First-principles data

formula; symmetry; system; functional; static permittivity; expt.
trigonal MgCdS2; #156; -3% uniaxial strain along [11-20]; PBEsol; 8; -
1T-HfS2; -; -3.6% biaxial strain in the (0001) plane; PBE+D3(BJ); 34; unstrained HfS2 (CdI2 type, P-3m1): static permittivity = 23.1 (in the basal plane, 298 K, infrared reflectance)